Computed values

Task: estimate the LAK result for NiCu₂Al₃ in #123 (same cell size and shape as AuCu₂Al₃).
Answer: theoretical band gap E_g 0.00 eV